compound & symmetry & method & result \\
\hline
BaMnGa$_3$ & Pm$\bar{3}$m, #221 & DFT (r2SCAN) & barium electric field gradient (V$_{zz}$) 0.00 ×10²¹ V/m²; manganese electric field gradient (V$_{zz}$) 0.00 ×10²¹ V/m²; gallium electric field gradient (V$_{zz}$) -15.7 ×10²¹ V/m²; quadrupole asymmetry parameter for gallium 0.00; magnitude of C$_Q$(Ga) 64.9 MHz; highest ν$_{NQR}$(Ga) 32.4 MHz \\
PbTiWO6 & P-31c & DFT (r2SCAN) & tungsten electric field gradient (V$_{zz}$) -0.79 ×10²¹ V/m²; quadrupole asymmetry parameter for tungsten 0.00; oxygen electric field gradient (V$_{zz}$) 1.89 ×10²¹ V/m²; quadrupole asymmetry parameter for oxygen 0.36; magnitude of C$_Q$(O) 1.17 MHz; highest ν$_{NQR}$(O) 0.343 MHz \\
Sc$_6$P$_2$TeSe$_3$ & C2/m, #12 & DFT (r2SCAN) & minimum scandium–phosphorus bond distance d$_{min}$ 2.57 Å; minimum scandium–selenium bond distance d$_{min}$ 2.64 Å; minimum scandium–tellurium bond distance d$_{min}$ 2.88 Å \\
YNbRh2Sb2 & Pmn21 & DFT (r2SCAN) & rigidity modulus 60.6 GPa; modulus of elasticity in tension 157 GPa; Poisson's ratio (μ) 0.30; density 8.24 g/cm3; bulk modulus 129 GPa; universal anisotropic index 0.00 \\